First-principles data

1. CaPbSn2O6 in #123: TPSS (remark: doubtful: it includes the strain energy of another functional's geometry) formation energy -1.9 eV/atom
2. HfGeSi2O8 in Imm2: SevenNet-l3i5+D3(BJ) (machine-learned potential) (remark: without LO-TO splitting) highest zone-center phonon 908 cm-1
3. SnWO5 in #107: HSE06@PBE calculated smallest direct gap 4.197 eV
4. K2Ni3ZrF12 in #166: PBE+U formation energy -3.0 eV/atom